First-principles data

Iron replacing boron (Fe_B) in Al₇BN₈ (Cm) (an ordered alloy) was studied in HSE (remark: less sure for a partly filled d or f shell; the host's gap may be too narrow; this method missed its lab check), where its E(+1/0) - E_VBM equals 0.15 eV, its E_CBM - E(+1/0) equals 4.90 eV, its E(0/−1) - E_VBM equals 2.79 eV and its E_CBM - E(0/−1) equals 2.26 eV.

Within PBEsol ΔSCF on r²SCAN+rVV10 geometries, a C atom (bonded to 3 H and C) of intact adsorbed butanal on a-Si₂N₂O with 1.7 NH₂/nm², 3.4 OH/nm² and 3.4 NH/nm² (coverage 0.85 per nm²) (remark: not checked against measurements; one small patch, and a learned potential made the glass; the surface is metastable, as it has a lower form) is found to have a core-level C 1s binding-energy shift (relative to C bonded to 3 H and C in gaseous butanal) of -0.92 eV.

Within HISS, a Si dangling bond (backed by three Si, a centre of the Pb family) with As in place of the Si near the interface of Si₄O₅N₂ on (001)-oriented Si (0.9 Å into the Si from interface 1) (remark: one site in one model; not checked against measurements) is found to have a passivation reaction energy (negative if exothermic) exchanging atoms with grey As and Si (Fermi level at mid-gap of Si) of -1.27 eV.

Platinum at an interstitial site (Ptᵢ) in ferroelectric lithium metaniobate (R3c) was studied in r²SCAN (remark: the spin is unsure; a lower state may be missing), where its no. of unpaired e⁻ (charge -2) equals 0.0.

Within r²SCAN, an oxygen–oxygen defect pair (Oᵢ–Oᵢ) in zinc-blende Si₀.₅Ge₀.₅ (an ordered alloy, charge 0, Cs symmetry, local vibrational mode: the 7th highest of 7, in a phonon gap) is found to have a mode kinetic energy fraction on one of the two defect O atoms of 0.29, a fractional contribution to the mode kinetic energy from a Si neighbour 1.61 Å away from the O of the defect of 0.23, a squared amplitude of the normalized mass-weighted eigenvector on a nearby Ge atom (larger value of 2 such atoms) of 0.14, a modal KE fraction (nearby Ge, lower value of 2) of 0.14, an E_kin(atom)/E_kin(mode) for the other of the two O atoms in the defect of 0.05 and a fractional contribution to the mode kinetic energy from a Ge neighbour 1.81 Å away from the O of the defect of 0.02.

Within LAK + Landauer transport, Mg-decorated Σ11 (332)[11̄0] STGB of FCC Cu (substituting for Cu, 3.34 solute atoms per nm²) (remark: the same calculation in r2SCAN missed its lab check on pure metals' clean boundaries; may not be converged) is found to have a change in specific resistance relative to the clean grain boundary of -0.001 fΩ m², a RA product of 0.186 fΩ m², a mean electron reflectance of 17.2 % and a Landauer–Büttiker conductance per unit area of 0.9276 ×10¹⁵ S/m².

Ta on Ti's site in rutile TiO2 (P42/mnm) (charge 0, spin 1/2, about C2v symmetry, nucleus: Ta with 6 O at 1.96 to 1.99 Å, part of the defect, 8.86 Å from the atom with the most spin) was studied in r²SCAN on HSE06 geometries (remark: the defect's images may have set the spin's place), where its local spin population from Voronoi analysis equals 0.002 electrons.

P on O's site in α-Ga2O3 (R-3c) (charge +5, P relaxed off the site, like an interstitial beside a vacancy, no free-carrier scattering, 1e20 defects/cm³) was studied in r²SCAN + T-matrix and Boltzmann transport (remark: this method missed its lab check on dopants that give free carriers; the defect's scattering is probably a little low), where its mean inverse phonon lifetime at 1.5 THz from defect-induced force-constant changes alone equals 22 ns⁻¹, its mean inverse phonon lifetime at 2 THz from defect-induced force-constant changes alone equals 85 ns⁻¹, its mean inverse phonon lifetime at 3 THz from defect-induced force-constant changes alone equals 400 ns⁻¹, its mean inverse phonon lifetime at 4 THz from defect-induced force-constant changes alone equals 260 ns⁻¹, its mean inverse phonon lifetime at 6 THz from defect-induced force-constant changes alone equals 250 ns⁻¹ and its mean inverse phonon lifetime at 8 THz from defect-induced force-constant changes alone equals 280 ns⁻¹.

Within RPBE on r²SCAN geometries, Be dissolved in columbium (Im3̄m) (remark: the same calculation in r2SCAN missed its lab check) is found to have an equilibrium activation energy for diffusion by the interstitial mechanism, relative to its most stable site of 1.65 eV.

Within harmonic transition-state theory on rev-vdW-DF2, the surface reaction HCOOH_ads → HCO_ads + OH_ads on Mo(321) with a Br precoverage of 6.3 × 10¹⁴ atoms/cm² (1.11 nm² cell) (remark: this method missed its lab check on clean surfaces' barriers) is found to have a lg(k_fwd/s⁻¹) at 200 °C of 10.4, a lg(k_fwd/s⁻¹) at 300 °C of 10.9, a lg(k_fwd/s⁻¹) at 400 °C of 11.2 and a log10 of the site-normalized backward rate constant in s⁻¹ at unit coverages, 300 °C of -3.5.

Within PBEsol on r²SCAN geometries, an Ag atom dissolved interstitially in amorphous GeSe₂ (charge +1, Fermi level at mid-gap, mean over cells' lowest sites) (remark: not checked against measurements; a learned potential made the glass; the guest binds to a flaw of the glass in some cells; the glass settled further in some cells) is found to have an incorporation energy with respect to bulk Ag of 0.15 eV and an E_sol (ref. free Ag atom) of -2.94 eV.

an extra Ga atom in amorphous La2Si2O7 (charge 0, mean over cells' lowest sites) was studied in r²SCAN (remark: not checked against measurements; a learned potential made the glass), where its incorporation energy with respect to bulk Ga equals 1.85 eV and its E_sol (ref. free Ga atom) equals -0.99 eV.

Within B3LYP-D4/C-PCM, Ti silicate Ti-O scission by HF₂⁻ (Ti(OSiH₃)₂(OH)-OSiH₃ cluster, aqueous phase) (3 further explicit waters, etchant at 1 mol/L, a path on which the metal first binds the new group) (remark: this method missed its lab check; rough, as its top isn't a saddle; the metal has fewer neighbors than in many solids, so may react far more easily than its film; the metal may hold too few waters; ωB97M-V's barriers on metals are below measured ones; forms with a further bridge, which can be much lower, were left out) is found to have a free energy rise between the two structures that determine the ωB97M-V barrier (25 °C) of 32.9 kJ/mol.

Within DD-r²SCAN, a carbon–magnesium defect pair (Cᵢ–Mg_Si) in 4H-carborundum (P6₃mc) (in its lowest form at each charge) (remark: not checked against measurements) is found to have an E(−1/−2) - E_VBM of 2.66 eV, a dε(-1/-2)/dP, referenced to the VBM of 4 meV/GPa and a pressure coefficient of the (-1/-2) transition level relative to the conduction band, as depth below the CBM of -1 meV/GPa.

A C atom (in C2H6In; bonded to 3 H and In; C-In 2.17 Å) of the adsorbed product of the step O-H* + InMe3 → O-InMe2* + CH4 on bixbyite (Ia-3) Y₂O₃ with a hydroxylated (111) face carrying bridging OH at an areal density of 3.1 nm⁻² (coverage 0.52 per nm²) was studied in r²SCAN on r²SCAN+rVV10 geometries (remark: the product may have lower forms), where its ground-state q_Bader(C) equals -0.41 e, its C Bader charge (core-hole state, incl. hole charge) equals -1.21 e and its number of electrons gained by the adsorbate on core-hole formation from Bader analysis, which overestimates the charge transfer equals 0.18.

The ligand transfer F* + GaCl3 → Cl* + GaFCl2, which hands Cl to a top Al atom (originally bonded to 3 O and 3 F) on fluorinated α-Al2O3(0001), with 15.3 F per nm² (1.37 nm² cell) was studied in RPBE//r²SCAN+rVV10 (remark: r2SCAN+rVV10 missed its lab check on barriers; a surface atom is also pulled from its site), where its activation energy from the adsorbed state equals 2.17 eV, its apparent activation barrier relative to the separated reactants equals 2.37 eV and its activation energy of the reverse reaction, measured from the adsorbed products equals 0.38 eV.